DFT results

cubic Fe6PtNi (Fm-3m)
functional: EAM (force field)
remark: without LO-TO splitting
top optical phonon: 280 cm-1

kravtsovite (PdAg2S)
functional: MACE-MPA-0 (machine-learned potential)
remark: without LO-TO splitting
top optical phonon: 309 cm-1

YIn2Ga2Sb5 (Immm)
functional: MACE-MPA-0 (machine-learned potential)
remark: without LO-TO splitting
top optical phonon: 172 cm-1

NbIr2Co (Amm2)
functional: PET-OMat-S (machine-learned potential)
remark: without LO-TO splitting
top optical phonon: 224 cm-1

cubic V7Rh (Im-3m)
functional: PET-OMAD-S (machine-learned potential)
remark: without LO-TO splitting
top optical phonon: 294 cm-1

rhombohedral Ir3Al3Si (R-3m)
functional: DFT-PBEsol
remark: without LO-TO splitting
top optical phonon: 394 cm-1

monoclinic Ba2Zn2PAsO (Cm)
functional: SevenNet-0+D3(BJ) (machine-learned potential)
remark: without LO-TO splitting
top optical phonon: 262 cm-1

tetragonal AuAlS2 (I-42d)
functional: vdW-DF3-opt1
remark: without LO-TO splitting
top optical phonon: 439 cm-1

CsNaMg2P2 (P4mm)
functional: MACE-MPA-0 (machine-learned potential)
remark: without LO-TO splitting
top optical phonon: 329 cm-1

monoclinic C10H6O6 (C2/c), under 3 GPa
functional: rVV10
remark: without LO-TO splitting
top optical phonon: 3256 cm-1

AuRhO2 (P63/mmc)
functional: SevenNet-0 (machine-learned potential)
remark: without LO-TO splitting
top optical phonon: 467 cm-1

tetragonal Ti2MoIr2CoAl2 (P-4m2)
functional: DFT-r2SCAN
remark: doubtful; without LO-TO splitting
top optical phonon: 358 cm-1

hexagonal Cs2NaBi (P63/mmc)
functional: DFT-PBEsol
remark: without LO-TO splitting
top optical phonon: 126 cm-1

trigonal Ag3In2 (P-3m1)
functional: DFT-r2SCAN
remark: without LO-TO splitting
top optical phonon: 164 cm-1

tetragonal MnCoNbSi2 (I-4m2)
functional: MACE-MPA-0 (machine-learned potential)
remark: not the ground state; without LO-TO splitting
top optical phonon: 473 cm-1

orthorhombic Ti5In3 (Cmmm)
functional: DFT-r2SCAN
remark: without LO-TO splitting
top optical phonon: 265 cm-1